- Sn2SiGe3 in #8: r2SCAN ΔE_mix vs. C2/m SnSi2 and C2/m SnGe2 6.102 meV/atom